According to r²SCAN-L, BeO (P42/mnm) (+1% uniaxial strain along [001]) has an energy relative to the unstrained structure of 0.794 meV per atom and an applied uniaxial stress (σ > 0 for tension) of 4.091 GPa.
At the DFT (LDA) level, MoNi5 (P-62m) shows a cell volume per atom of 10.8 Å3/atom.
According to r²SCAN+D3(BJ), 3R-NbSe2 (-1% uniaxial strain parallel to [11-20]) has a mean transverse strain ε_trans of 0.229 %.
At the DFT-PBEsol level, Mg2Sn4BiAs3 (Cm) (remark: doubtful: the cell and its end members may not have kept one structure) shows an enthalpy of mixing ΔH_mix from the Cmc21 end members MgSn2As2 and MgSn2Bi2 of 21.45 meV per atom.
At the hybrid DFT (HSE06) level, VNbMo4 (P-3m1) shows a minimum optical phonon frequency ω_min at the Γ point (imaginary modes negative) of 195.9 cm-1.
According to hybrid DFT (HSE06), Ag2CdGeS2Te2 (C2) has a cell volume per atom of 27.4 Å3/atom.
At the r²SCAN+D3(BJ) level, CaLu2SnO6 (R3) (remark: without LO-TO splitting) shows a highest Γ-point phonon frequency of 624 cm-1.
According to AM05, HgPbSe2 (Pmc21) has a computed energy band gap of 1.03 eV.
According to DFT (r2SCAN), MoNbAl2 (P4/mmm) (at the lattice parameters of TiNbAl2) has a ⟨d_NN⟩ of 2.817 Å and an average Mo-site bond length (12 nearest neighbors) of 2.845 Å.
According to DFT (r2SCAN), CdCu2Zn2Se5 (R3m) has a computed energy band gap of 0.00 eV.
According to DFT (r2SCAN), CdZn4S2Te3 (Cm) has a CBM effective mass of 0.14 m_0.
According to vdW-DF3-opt2, TlHF2 (R-3m) (-0.5% uniaxial strain parallel to [0001]) has an energy relative to the unstrained structure of 0.008 meV per atom and an applied uniaxial stress (σ > 0 for tension) of -0.061 GPa.